Computed values

Formula	System	Method	Remark	Result
OOH on ruthenium(0001) with a chd precoverage of 1.9 per nm²	1.59 nm² cell, chd: 1,3-cyclohexadiene	rev-vdW-DF2	an adsorbed state may be short-lived	minimum adsorbate–surface O–Ru distance 1.96 Å; intra-adsorbate O–O bond length 1.48 Å; intra-adsorbate O–H bond length 0.99 Å
H2O adsorbed on Al/Ru-terminated RuAl(110)	-	rev-vdW-DF2	-	minimum adsorbate–surface O–Ru distance 2.34 Å; intra-adsorbate O–H bond length 0.97 Å